DFT results

* Al2S3 (Imm2): r2SCAN volume 21.8 Å³/atom
* Ba2As (Fm-3m): PBEsol (remark: without LO-TO splitting) highest zone-center phonon frequency 127 cm-1
* AlV4C2P (P-6m2): optB88-vdW formation energy -0.66 eV/atom
* Ag6Si (C2/m): MACE-MPA-0 (machine-learned potential) shear modulus (Hill average) 18.32 GPa, Young's modulus (Hill average) 51.33 GPa, Poisson's ratio (Hill average) 0.401, longitudinal speed of sound in a polycrystal 3.471 km/s, transverse speed of sound in a polycrystal 1.411 km/s, elastic Debye temperature 183.5 K
* RuBaAs (P4/nmm), (001) biaxial strain, ε = -2%: HSE06 lowest optical phonon at the zone centre (negative if imaginary) 62.94 cm⁻¹
* IrRh3 (Pm-3m), uniaxially strained by -3% along [001]: PBEsol volume 13.5 Å³/atom
* BeCu2SnSe2S2 (C2): r2SCAN-L volume 20.1 Å³/atom
* Zn5S3SeTe (Imm2): r2SCAN (remark: doubtful) hole mass (harmonic mean over directions) 0.491 m_e